Simulation summary

- C₂₆H₁₇F₂NO₄ (space group P1̄), pressure: 4 GPa: r2SCAN+D3(BJ) (remark: without LO-TO splitting) highest-frequency Γ mode without LO–TO splitting 3308 cm^-1
- Sn₃PtNi₁₂ (space group P4/mmm): MACE-MPA-0 (machine-learned potential) (remark: without LO-TO splitting) highest-frequency Γ mode without LO–TO splitting 240 cm^-1
- Fe₃IrN (space group Pm3̄m): r²SCAN (remark: doubtful; without LO-TO splitting) highest-frequency Γ mode without LO–TO splitting 688 cm^-1
- HfSiCSn (space group Pmm2): MACE-MPA-0 (machine-learned potential) (remark: without LO-TO splitting) highest-frequency Γ mode without LO–TO splitting 642 cm^-1
- Ag₃Cu₂NiBi₂ (space group R3m): SevenNet-l3i5 (machine-learned potential) (remark: without LO-TO splitting) highest-frequency Γ mode without LO–TO splitting 157 cm^-1
- CoPt2Cu2Al (space group Fmm2): EAM (force field) (remark: doubtful: it relaxed to a cell whose proportions differ from the given one's by over 8%; without LO-TO splitting) highest-frequency Γ mode without LO–TO splitting 367 cm^-1
- TiZrCr (space group Imma): PBEsol (remark: without LO-TO splitting) highest-frequency Γ mode without LO–TO splitting 293 cm^-1
- IrFeZn6 (space group Pmm2): MACE-MPA-0 (machine-learned potential) (remark: not the ground state; without LO-TO splitting) highest-frequency Γ mode without LO–TO splitting 209 cm^-1
- CH₇Ga₃O (space group P1̄): r2SCAN+D3(BJ) (remark: without LO-TO splitting) highest-frequency Γ mode without LO–TO splitting 2184 cm^-1
- IrPd2Ge4 (space group P-1): PET-MAD-S 1.6 (machine-learned potential) (remark: without LO-TO splitting) highest-frequency Γ mode without LO–TO splitting 248 cm^-1
- Na2SrSnSe4 (space group I-42m): PET-MAD-S 1.6 (machine-learned potential) (remark: without LO-TO splitting) highest-frequency Γ mode without LO–TO splitting 231 cm^-1
- Li₆MoO₆ (space group R3̄): HSE06 (remark: without LO-TO splitting) highest-frequency Γ mode without LO–TO splitting 787 cm^-1
- C₈H₆O₄ (space group P1̄), pressure: 2 GPa: rVV10 (remark: without LO-TO splitting) highest-frequency Γ mode without LO–TO splitting 3190 cm^-1
- SnPtS4 (space group P3m1): PET-OMAD-S+D3(BJ) (machine-learned potential) (remark: doubtful: it relaxed to a cell whose proportions differ from the given one's by over 8%; without LO-TO splitting) highest-frequency Γ mode without LO–TO splitting 350 cm^-1
- CrPt₉Au₂ (space group P4/mmm): MACE-MPA-0 (machine-learned potential) (remark: without LO-TO splitting) highest-frequency Γ mode without LO–TO splitting 202 cm^-1
- ordered Ge₁.₅Si₁.₅N₄ (space group R3): PET-MAD-S 1.6+D3(BJ) (machine-learned potential) (remark: without LO-TO splitting) highest-frequency Γ mode without LO–TO splitting 927 cm^-1